Calculated properties

| crystal | symmetry | case | theory | remark | result |
|---|---|---|---|---|---|
| MgTaPt$_{2}$ | P4/mmm | - | r2SCAN | - | lowest optical phonon at the zone centre (negative if imaginary) 88.95 cm⁻¹ |
| trinickel carbide | R$\bar{3}$c | ε$_{biax}$ = -1% in the (10$\bar{1}$0) plane | PBEsol | without LO-TO splitting | top optical phonon 717 cm-1 |
| TiPt$_{4}$Al | Cmmm | ε$_{biax}$ = +1% in the (001) plane | PBEsol+DMFT | - | largest lasting moment of a d shell in the paramagnet 0.071 μB; largest instantaneous moment of a d shell 1.530 μB; mass enhancement of the quasiparticles 1.041 |
| Be3CdZn2Se6 | P3m1 | - | PBEsol | - | hole mass (harmonic mean over directions) 0.439 m_e; shear modulus (Hill average) 31.16 GPa; Young's modulus (Hill average) 80.88 GPa; elastic constant C11 105.4 GPa; elastic constant C12 44.29 GPa |
| ZrSn$_{2}$S$_{5}$Se | P3m1 | - | HSE06+D3(BJ) | without LO-TO splitting | top optical phonon 370 cm-1 |
| Pb$_{6}$CdSTe$_{6}$ | R3m | (0001)-plane biaxial strain: +1.5%, cell clamped out of plane | MACE-MPA-0 (machine-learned potential) | without LO-TO splitting | top optical phonon 200 cm-1 |
| AuAgZnIn | F$\bar{4}$3m | - | PET-OMAD-S (machine-learned potential) | - | elastic constant C11 90.65 GPa; elastic constant C12 99.08 GPa; elastic constant C44 12.23 GPa |
| Rb$_{2}$PbCd$_{2}$Se$_{4}$ | C2/m | - | r2SCAN | - | lowest optical phonon at the zone centre (negative if imaginary) 31.90 cm⁻¹; mean electronic relative permittivity 5.624; long-wavelength refractive index (mean over directions) 2.371 |
| barium gallate | Ama2 | - | r2SCAN | - | density 5.122 g/cm³; mean distance to the nearest neighbour 1.957 Å; lattice constant a 8.887 Å; lattice constant b 9.323 Å; lattice constant c 5.334 Å; mean distance from Ga to its 4 nearest neighbours 1.839 Å |
| BaNiSn$_{2}$ | R$\bar{3}$m | - | LDA | - | energy of formation -0.53 eV/atom |
| NaAlHf$_{2}$O$_{6}$ | R3 | - | PBEsol | - | elastic constant C44 85.57 GPa; highest zone-centre vibration of the computed cell 792.1 cm⁻¹; Poisson's ratio (Hill average) 0.270; longitudinal speed of sound in a polycrystal 6.114 km/s; transverse speed of sound in a polycrystal 3.433 km/s; elastic Debye temperature 504.6 K |
| In$_{2}$NP | P3m1 | ε$_{biax}$ = +1.5% in the (0001) plane | r2SCAN | - | lowest optical phonon at the zone centre (negative if imaginary) 43.82 cm⁻¹ |
| HfNi$_{6}$Ge | P$\bar{6}$m2 | - | PBEsol | - | volume 11.7 Å³/atom |
| Sr3Ca2Bi2O2 | P-4m2 | - | HSE06 | - | energy of formation -1.80 eV/atom |
| ScIn2 | P6/mmm | - | PBEsol | - | resistivity times mean free path, ρλ (in the basal plane) 21.21 10⁻¹⁶ Ω m²; resistivity times mean free path, ρλ (along c) 12.65 10⁻¹⁶ Ω m² |
| HfP$_{2}$O$_{6}$F$_{2}$ | P$\bar{3}$m1 | - | rVV10 | - | bulk modulus 39 GPa |